Simulation summary

K3VO4 in I-42m by GW (G0W0 from r²SCAN) -> computed electronic band gap 6.68 eV
Cs2BiH in Pnma by G0W0 with spin-orbit coupling -> computed electronic band gap 1.66 eV